DFT results

Task: estimate the DFT-PBE result for a neutral vacancy on the Si sublattice (site 1 of 2) in orthorhombic ordered Ge₀.₂₅Si₀.₇₅O₂ (space group Cmmm) (24-atom cell).
Answer: mean radial displacement of the defect's first coordination shell (positive outward) 0.126 Å and largest host-atom relaxation distance 0.173 Å

Task: estimate the optB88-vdW result for Se substituting for Br (site 2 of 4) in monoclinic ordered Hf₀.₅Zr₀.₅Br₄ (space group P2) (1 in 32).
Answer: total spin magnetic moment of the cell 1 μ_B and highest spin moment of any atom 0.780 μ_B

Q: What does SevenNet-0 (machine-learned potential) give for Bi substituting for Nb in Li2NbOsO6 (space group R-3) (1 in 4)?
A: The energy of substitution is 5.21 eV.

Q: What does DFT-PBE give for the (112̄0) face of trigonal TaWC (space group P3m1) (7.7 Å film)?
A: The DOS near EF (about ±0.2 eV) is 0.719 states/eV per atom.

Q: What does HSE03 give for a neutral vacancy on the As sublattice in CuAu-I In₀.₅Al₀.₅As (32-atom cell)?
A: The calculated largest spacing between adjacent energy levels near the Fermi level is 1.168 eV, the total spin magnetic moment of the cell is 1 μ_B and the highest spin moment of any atom is 0.029 μ_B.

Task: estimate the optB86b-vdW result for Pb substituting for In in orthorhombic ordered In₀.₅Ga₀.₅Se (space group Pmn2₁) (25% Pb) (remark: doubtful).
Answer: calculated ε(lowest unoccupied) − ε(highest occupied) 0.000 eV

Q: What does DFT (LDA) give for a 2D sheet of monoclinic BiAsN₂F₂ (space group C2/c) (2 layers)?
A: The CBM depth below vacuum is 4.18 eV.

Q: What does DFT-PBEsol give for the (0001) face of hexagonal praseodymium (Pr) (space group P6₃/mmc) (5.6 Å film)?
A: The DOS near EF (about ±0.2 eV) is 6.238 states/eV per atom, the spin polarization ratio near the Fermi energy is 77.09 % and the highest spin moment of any atom is 2.036 μ_B.